Calculations on Al<sub>Mo</sub>[0] in Al<sub>2</sub>Mo [Cmcm, #63] (36-atom cell, Al-rich) with DFT (LDA) (remark: doubtful: it includes the strain energy of another functional's geometry) yield a formation energy of 0.31 eV.

Calculations on Zn<sub>Cd</sub>[0] in ZnCdMgO<sub>3</sub> [P6<sub>3</sub>mc, #186] (48-atom cell, from the pure elements) with DFT-HSE06 (remark: doubtful: it includes the strain energy of another functional's geometry) yield a formation energy of -1.36 eV.

Calculations on V<sub>W</sub>[0] in NbW<sub>2</sub>TiSe<sub>8</sub> [P-6m2, #187] (36-atom cell, from the pure elements) with optB88-vdW (remark: doubtful: it includes the strain energy of another functional's geometry) yield a formation energy of 4.50 eV.

With optPBE-vdW, we obtain for V<sub>Cu</sub>[0] (12-fold site) in Zn<sub>2</sub>Cu<sub>7</sub> [P-62m, #189] (27-atom cell, Zn-rich) (remark: doubtful: it includes the strain energy of another functional's geometry) a formation energy of 0.40 eV.

Calculations on V<sub>Ni</sub>[0] in Ni<sub>4</sub>YbP<sub>2</sub> [P4<sub>2</sub>/mnm, #136] (28-atom cell, from the pure elements) with r2SCAN-L (remark: doubtful: it includes the strain energy of another functional's geometry) yield a formation energy of 1.33 eV.

Calculations on In<sub>Ga</sub>[0] (site 1 of 3) in Ga<sub>3</sub>In<sub>2</sub>P<sub>4</sub>As [Cm, #8] (30-atom cell, from the pure elements) with DFT-PBEsol yield a formation energy of 0.31 eV.

With MACE-MPA-0 (machine-learned potential), we obtain for V<sub>Cu</sub>[0] (site 2 of 2) in Al<sub>2</sub>CuY [C2/m, #12] (36-atom cell, from the pure elements) a formation energy of 0.92 eV.

Calculations on V<sub>Si</sub>[0] (site 2 of 2) in Cu<sub>2</sub>Si [P-62m, #189] (27-atom cell, Si-rich) with r2SCAN+D4 yield a formation energy of -0.28 eV.

Calculations on V<sub>Mo</sub>[0] (site 1 of 3) in Mo<sub>3</sub>TaSe<sub>4</sub>Te<sub>4</sub> [Cm, #8] (24-atom cell, from the pure elements) with DFT-PBEsol (remark: doubtful: it includes the strain energy of another functional's geometry) yield a formation energy of 3.54 eV.

Calculations on H<sub>i</sub>[0] in Sn<sub>4</sub>HfS<sub>3</sub>Se<sub>7</sub> [P3m1, #156] (45-atom cell, from the pure elements) with r2SCAN-L (remark: doubtful: it includes the strain energy of another functional's geometry) yield a formation energy of 0.90 eV.

Calculations on V<sub>Zr</sub>[0] in TaZr<sub>3</sub>Te<sub>8</sub> [R-3m, #166] (24-atom cell, from the pure elements) with r2SCAN+D3(BJ) yield a formation energy of 4.81 eV.

Calculations on V<sub>In</sub>[0] (next to 3 In and 6 Ni) in Sn<sub>3</sub>In<sub>3</sub>Ni<sub>5</sub>Rh [Pmm2, #25] (24-atom cell, from the pure elements) with DFT-r2SCAN yield a formation energy of 1.92 eV.